Calculated properties

Compound	Symmetry	Case	Method	Result
wurtzite ZnO	-	complex of a S dopant on an O site and the H interstitial, defect charge of +1	r2SCAN	mean Bader charge per atom for 2 Zn atoms lying 3.5 Å from the defect center 1.28 e; mean Bader charge per atom for 2 O atoms lying 3.7 Å from the defect center -1.28 e; Bader charge of one Zn atom 4.2 Å from the defect center 1.26 e
InGaZnO4	P2/m	Mg on Zn's site next to interstitial H, Ga and Zn ordered in rows, charge +1, atom: Zn with 5 O at 1.93 to 2.26 Å, 2.2 Å from the defect	r2SCAN	QTAIM atomic charge of Zn in the ground state 1.33 e; defect-induced change in the Bader charge on zinc 0.00 e